{"formula": "La2Si2O7 in the amorphous state", "case": "reaction La-O + HBr → La-Br + H-O of one molecule with one La-O bond, one representative 2.52 Å La–O bond, attacked La bonded to 8 O, leaving O bonded to 1 Si and 3 La at 96°, 113° and 125° to the bond, product state", "xc": "r2SCAN+rVV10", "remark": "a learned potential made the glass; other bonds change too; the molecule falls apart with no barrier; the attacked bond doesn't fully break", "partial charge of the attacked lanthanum from Bader analysis [e]": 2.23, "Bader charge on the leaving O atom [e]": -1.50, "Bader charge of the bromine from the molecule [e]": -0.68, "net Bader charge on the transferring H [e]": 0.66}
{"formula": "amorphous La2O3", "case": "reaction La-O + H2 → La-H + H-O of one molecule with one La-O bond, at one 2.41 Å bond picked as typical, with the attacked La bonded to 7 O, and the leaving O to 3 La at angles of 104° and 122° to the bond, in the product", "xc": "r2SCAN+rVV10", "remark": "a learned potential made the glass; other bonds change too; the attacked bond doesn't fully break; the product is barely a minimum", "partial charge of the attacked lanthanum from Bader analysis [e]": 2.10, "Bader charge on the leaving O atom [e]": -1.36, "Bader effective charge of the attacking H atom from the molecule [e]": -0.55, "net Bader charge on the transferring H [e]": 0.46}
{"formula": "LaAlO3 in the amorphous state", "case": "reaction La-O + HBr → La-Br + H-O of one molecule with one La-O bond, one bond picked for a low TS: La–O = 2.45 Å, attacked La CN 7 (O), leaving O with 1 Al and 2 La, angles to bond 96° and 122°, in the product", "xc": "r2SCAN+rVV10", "remark": "a learned potential made the glass; other bonds change too; the molecule falls apart with no barrier; the attacked bond doesn't fully break", "partial charge of the attacked lanthanum from Bader analysis [e]": 2.17, "Bader charge on the leaving O atom [e]": -1.49, "Bader charge of the bromine from the molecule [e]": -0.71, "net Bader charge on the transferring H [e]": 0.64}